With G₀W₀@r2SCAN, we obtain for CuV2O6 (P-1) (start: r²SCAN) a r2SCAN+G0W0 band gap of 2.60 eV, a G0W0/r2SCAN lowest spin-allowed direct bandgap of 2.85 eV, an energy separation between spin-up and spin-down conduction band edges from one-shot GW on r2SCAN of 1.04 eV and a valence band edge spin splitting (G0W0 on r2SCAN) of 0.22 eV.